Q: What does r2SCAN meta-GGA give for Br hopping between interstitial positions in WN in Pm-3m (in its stable configuration Br displaces N and occupies its site, at the highest-energy transition state for 3D diffusion, Br coordinated by 5 N and 2 W)?
A: The minimum Br-N distance is 2.02 Å, the minimum Br-W distance is 2.43 Å, the distance from Br to the nearest ideal N lattice site is 1.34 Å and the bromine hopping distance is 0.69 Å.